triclinic AlIn5PNAs3Sb (space group P1, no. 1) by rSCAN (remark: doubtful: it includes the strain energy of another functional's geometry) => ΔH_mix relative to AlIn5P2As3Sb (P1) and AlIn5N2As3Sb (P1) 7.814 meV/atom